Calculated properties

Compound & Case & Theory & Bader charge of Pt [e] & Site-projected moment of Pt (Hirshfeld scheme) [μB] & M$_{tot}$ [μB] & Nearest-neighbour Pt–Se distance [Å] & Nearest-neighbour Pt–Mo distance [Å] \\
\hline
Pt single atom on pristine 1H-phase MoSe$_{2}$ monolayer, free-standing & adatom at its binding site & r2SCAN+rVV10 & -0.13 & 0.00 & 0 & 2.38 & 2.75 \\